Calculated properties

We ran r²SCAN+rVV10 on melt-quenched amorphous silicon magnesium oxynitride (Mg/(Si+Mg) = 0.17, N/(N+O) = 0.67) (remark: a learned potential made the glass) and found that its ⟨Z*⟩ of Mg is 2.12 e, its ⟨Z*⟩ of N is -2.33 e, its ⟨Z*⟩ of O is -1.94 e and its ⟨Z*⟩ of Si is 3.21 e. When melt-quenched amorphous Ti₀.₃₇La₀.₃₆Hf₀.₂₇O₁.₈₂ is calculated with r²SCAN+rVV10 (remark: a learned potential made the glass), the ⟨Z*⟩ of Hf is 5.04 e, the ⟨Z*⟩ of La is 4.29 e, the ⟨Z*⟩ of O is -2.53 e and the ⟨Z*⟩ of Ti is 4.60 e. We ran r²SCAN+rVV10 on amorphous Hf56Zr32Al12 oxynitride with 11% N (remark: a learned potential made the glass) and found that its ⟨Z*⟩ of Al is 3.02 e, its ⟨Z*⟩ of Hf is 4.95 e, its ⟨Z*⟩ of N is -3.07 e, its ⟨Z*⟩ of O is -2.51 e and its ⟨Z*⟩ of Zr is 5.02 e. When melt-quenched amorphous silicon yttrium oxynitride (Y/(Si+Y) = 0.1, N/(N+O) = 0.63) is calculated with r²SCAN+rVV10 (remark: a learned potential made the glass), the ⟨Z*⟩ of N is -2.33 e, the ⟨Z*⟩ of O is -1.97 e, the ⟨Z*⟩ of Si is 3.22 e and the ⟨Z*⟩ of Y is 3.66 e.